Simulation summary

formula, space group, case, theory, remark, result
trigonal SrSn2Te3, P-3m1, "(11-20) face, slab thickness = 6.8 Å", HISS, doubtful: it includes the strain energy of another functional's geometry, surface energy 0.49 J/m2
rhombohedral HfZn3Ga3, R-3m, "Pb substituting for Ga, 1 in every 12 substituted", rev-vdW-DF2, doubtful: it includes the strain energy of another functional's geometry, substitutional energy 0.99 eV
orthorhombic SrCaMgAsSb, Cmc21, "(100) face, slab thickness = 9.0 Å", HSE, -, surface energy 0.85 J/m2
cubic TaTcIrAl, F-43m, -, GGA-PBEsol, -, lowest zone-center optical phonon frequency (negative if imaginary) 159.6 1/cm
U3Ru2NiAl3, P31m, "neutral H interstitial, 27-atom cell", GGA-PBEsol, -, "near-Fermi-level density of states (DOS, window half-width ≈ 0.4 eV) 1.708 states/eV per atom; spin polarization near the Fermi level 48.27 %; net spin magnetization integrated over the cell 13.75 μ_B; maximum spin magnetic moment on a single atom 1.347 μ_B"
monoclinic RbCaBrI2, P21/m, -, GGA-PBEsol, -, ΔHf -1.85 eV per atom
Y4SiPSe2, P2/m, -, HSE, -, θD from the mean sound velocity 376.9 K
hexagonal YbCuSb, P63/mmc, "neutral Yb-site vacancy, 24-atom supercell, referenced to the pure elements", MACE-MPA-0 (machine-learned potential), -, E_f 3.21 eV
tetragonal Ti2GeO6, P42/mnm, "(001) face, slab thickness = 13.2 Å", r2SCAN+D3(BJ)-ATM, -, electron affinity χ 4.31 eV
Nb3S4, P63/m, -, GFN1-xTB (tight binding), -, "near-Fermi-level density of states (DOS, window half-width ≈ 0.4 eV) 0.953 states/eV per atom"
hexagonal Zn8CS7, P63mc, two widely spaced dopants, r²SCAN, -, shortest C–C distance 6.164 Å
monoclinic VAl2Cl8, C2/c, "neutral interstitial He, simulation box of 44 atoms", M06-SX, -, calculated largest Eg near the Fermi energy 5.172 eV; calculated E_LUMO − E_HOMO 5.172 eV; net spin magnetization integrated over the cell 12 μ_B; maximum spin magnetic moment on a single atom 2.716 μ_B
CsCl-type RuAl, -, "Sn substituting for Ru, 1 in every 16 substituted", r²SCAN, -, "a 3.002 Å; doped-site bond distance d_avg, averaged over the 8 nearest neighbours 2.770 Å; change in average atomic volume 1.974 %"
monoclinic RbSnCl2I, P21/m, "(001) face, slab thickness = 8.2 Å", HSE12, -, electron affinity χ 2.66 eV
TlOCl, Pmmn, "sheet, 2 layers", HSE06+D3, -, IP 8.37 eV
rhombohedral Ag3TeSe3Br, R3m, "P substituting for Se, 1 in every 12 substituted", GGA-PBEsol, doubtful: the cell isn't fully relaxed, net spin magnetization integrated over the cell 0.738 μ_B; maximum spin magnetic moment on a single atom 0.180 μ_B
rhombohedral AuCrTe2, R-3m, "(10-10) face, slab thickness = 6.8 Å", GGA-PBEsol, -, net magnetic moment μ 0.79 μB per atom
PdIn2, I4/mcm, "neutral N interstitial, 24-atom cell, In-rich", HSE, doubtful: it includes the strain energy of another functional's geometry, E_f 1.79 eV
Bi4Sb2SeTe8, -, "Ge substituting for Sb in a sheet, 1 in every 4 substituted", r²SCAN, -, E_vac − EF 5.31 eV
Hf3Pd2NiGaAl2, -, "(010) film, t_film ≈ 12 Å, surface ∥ parent {10-10}_hex", HSE, -, calculated band gap 0.00 eV
MgTa2O6, P42/mnm, "Cd substituting for Ta, 1 in 8", r²SCAN, -, "a 4.749 Å; c lattice constant 9.274 Å; doped-site bond distance d_avg, averaged over the 6 nearest neighbours 2.163 Å; change in average atomic volume 1.979 %"
Ca2Pd3AgAs4, P-4m2, "neutral As-on-Ca antisite, 40-atom cell, from the pure elements", HSE, doubtful: it includes the strain energy of another functional's geometry, E_f 3.89 eV
orthorhombic BeCdSe2, Pmn21, "Au substituting for Be, 1 in every 8 substituted", PET-MAD-S 1.6+D3(BJ) (machine-learned potential), -, substitutional energy 2.35 eV
orthorhombic PdNi2B, Cmcm, "(010) face, slab thickness = 8.3 Å", r2SCAN+rVV10, -, surface energy 2.28 J/m2
LuScGe2, Pm, -, GGA-PBEsol, -, transverse acoustic velocity vT in polycrystalline form 2.816 km s⁻¹; θD from the mean sound velocity 345.0 K
tetragonal LaPd6Bi, P4/mmm, "neutral Pd-site vacancy (next to 4 La and 8 Pd), 32-atom supercell, referenced to the pure elements", PET-OMAD-S (machine-learned potential), -, E_f 0.40 eV
tetragonal NbRh5In4, P4/mmm, "(110) face, slab thickness = 8.6 Å", HSE, -, E_vac − EF 4.46 eV
tetragonal Y3ZrRh4, P4/mmm, "neutral Y-site vacancy (14-fold site), simulation box of 32 atoms", r²SCAN, -, average outward relaxation of the first-neighbor shell around the defect -0.002 Å; maximum host-atom displacement 0.262 Å
TiAl3, P63/mmc, -, HSE, -, "near-Fermi-level density of states (DOS, window half-width ≈ 0.4 eV) 0.379 states/eV per atom"
tetragonal YIr2P2, P4/nmm, "(100) face, slab thickness = 8.2 Å", HISS, doubtful: it includes the strain energy of another functional's geometry, surface energy 1.45 J/m2
triclinic ordered NbW0.5Mo0.5Se4, P1, -, rVV10, -, "near-Fermi-level density of states (DOS, window half-width ≈ 0.4 eV) 0.563 states/eV per atom"
rhombohedral RbInBiH, R3m, "neutral Bi-site vacancy, simulation box of 32 atoms", GGA-PBEsol, "doubtful: the moment doesn't fit the electron count, so bands are partly filled on this k-mesh", net spin magnetization integrated over the cell 0.556 μ_B; maximum spin magnetic moment on a single atom 0.019 μ_B